Calculations on wurtzite zinc polonide with DFT (r2SCAN) yield a shear sound speed (polycrystalline) of 1.623 km s⁻¹ and an elastic Debye temperature θD of 170.7 K.

Calculations on Ca2P2O7 (space group C2/m) with DFT (PBEsol) yield a shear sound speed (polycrystalline) of 3.907 km s⁻¹ and an elastic Debye temperature θD of 552.5 K.

Calculations on Ni5PdIn2 (space group I4/mmm) with DFT (PBEsol) yield a shear sound speed (polycrystalline) of 2.635 km s⁻¹ and an elastic Debye temperature θD of 373.1 K.

Calculations on MgY2Zn2Cd2 (space group P-1) (P-1 order with 43% unlike pairs) with PET-OMat-S (machine-learned potential) yield a shear sound speed (polycrystalline) of 1.839 km s⁻¹ and an elastic Debye temperature θD of 217.4 K.

Calculations on RuCoPbO6 (space group P-31c) with MACE-MPA-0 (machine-learned potential) yield a shear sound speed (polycrystalline) of 2.423 km s⁻¹ and an elastic Debye temperature θD of 344.1 K.

Calculations on HfTi2Pt4Sb4 (space group Ama2) with PET-OMat-S (machine-learned potential) yield a shear sound speed (polycrystalline) of 2.153 km s⁻¹ and an elastic Debye temperature θD of 254.9 K.

With PET-MAD-S 1.6 (machine-learned potential), we obtain for MgIn2SnAs4 (space group P1) a shear sound speed (polycrystalline) of 2.151 km s⁻¹ and an elastic Debye temperature θD of 235.4 K.

With DFT (r2SCAN), we obtain for Pt2CoAl4 (space group P4/mmm) a shear sound speed (polycrystalline) of 2.846 km s⁻¹ and an elastic Debye temperature θD of 385.3 K.

Calculations on CuPdAu7 (space group P-31m) with EAM (force field) yield a shear sound speed (polycrystalline) of 1.365 km s⁻¹ and an elastic Debye temperature θD of 182.0 K.

With DFT (PBEsol), we obtain for calcium arsenide (Ca3As2) (space group P6_3/mmc) a shear sound speed (polycrystalline) of 2.354 km s⁻¹ and an elastic Debye temperature θD of 246.9 K.

Calculations on U2AsN2 (space group P-3m1) with DFT (PBEsol) yield a shear sound speed (polycrystalline) of 2.742 km s⁻¹ and an elastic Debye temperature θD of 356.7 K.

Calculations on HfPdAu6 (space group C2) with MACE-MPA-0 (machine-learned potential) yield a shear sound speed (polycrystalline) of 1.336 km s⁻¹ and an elastic Debye temperature θD of 172.4 K.

With DFT (PBEsol), we obtain for CsH3Zn2S2O10 (space group C2/m) a shear sound speed (polycrystalline) of 2.205 km s⁻¹ and an elastic Debye temperature θD of 311.7 K.

With PET-OMAD-S (machine-learned potential), we obtain for Rh6SnPb (space group Cm) a shear sound speed (polycrystalline) of 2.607 km s⁻¹ and an elastic Debye temperature θD of 351.8 K.

With DFT (PBEsol), we obtain for NpSbTe (space group P4/nmm) a shear sound speed (polycrystalline) of 1.925 km s⁻¹ and an elastic Debye temperature θD of 214.1 K.

Calculations on KRb2Ag3O6 (space group C2/m) (C2/m configuration, 67% heteroatomic pairs) with MACE-MPA-0 (machine-learned potential) yield a shear sound speed (polycrystalline) of 1.824 km s⁻¹ and an elastic Debye temperature θD of 232.2 K.